Computed values

| formula | case | method | remark | result |
|---|---|---|---|---|
| fcc Cu Σ7 (321)[-111] symmetrical tilt boundary containing Ta | Cu substitutional site, 1.8 Å off the boundary plane, 1 solute/0.96 nm² | DFT (r2SCAN) | this method missed its lab check | segregation energy relative to a substitutional site in bulk Cu (negative = favorable segregation) -0.58 eV |
| Ga at the coincidence-lattice interface between Cu(111) and Si-terminated 3C-SiC(111) | solute replacing the most open Cu atom, one per 0.72 nm², 13:9 surface-cell coincidence, 13.9° rotation, strain on SiC -1.4% and -1.4% | DFT (r2SCAN) | not checked against measurements; an idealized interface, with no sites tried inside the SiC | segregation energy relative to a substitutional site in bulk Cu (negative = favorable segregation) 0.14 eV |
| Ru solute at the CSL-matched Cu(111)‖W(110) interface | solute on the most open Cu site, 1.11 nm² per solute atom, 10:8 surface-cell match, 5.3° rotation, W strain -0.3% and -2.3% | DFT (r2SCAN) | not checked against measurements; an idealized interface, with no sites tried inside the W | segregation energy relative to a substitutional site in bulk Cu (negative = favorable segregation) -0.96 eV |
| Pd at the Cu(111)/N-terminated wurtzite AlN(000-1) coincidence interface | solute coverage 1 atom per 0.72 nm², 13:9 coincidence cell, 13.9° rotation, AlN strained -2.2% and -2.2% | RPBE | not checked against measurements; an idealized interface, with no sites tried inside the AlN; the cell's two interfaces act on each other across the thin layer | E_seg,min (from a bulk Cu substitutional site, negative if bound) -0.10 eV |
| Zn solute at the CSL-matched Cu(111)‖Ti(0001) interface | solute on the most open Cu site, 0.66 nm² per solute atom, 4:3 surface-cell match, 30° rotation, Ti strain -0.6% and -0.6% | DFT (r2SCAN) | not checked against measurements; an idealized interface, with no sites tried inside the Ti | segregation energy relative to a substitutional site in bulk Cu (negative = favorable segregation) 0.07 eV |
| Mo at the coincidence interface of Cu(111) with N-terminated WC-type TaN(0001) | one solute atom per 0.66 nm², matched at 4:3 surface cells, rotated by 30°, TaN strained by -0.6% and -0.6% | DFT-PBEsol | not checked against measurements; an idealized interface, with no sites tried inside the TaN; the two sides sheared, so it depends on the coverage | E_seg,min (from a bulk Cu substitutional site, negative if bound) -2.22 eV |
| S solute at the CSL-matched Cu(111)‖Mo(110) interface | one solute atom per 1.11 nm², with Mo strained 0.3% and -1.7% to fit a 10:8 surface-cell match at 5.3° rotation | RPBE | not checked against measurements; an idealized interface, with no sites tried inside the Mo | E_seg,min (from a bulk Cu substitutional site, negative if bound) -0.83 eV |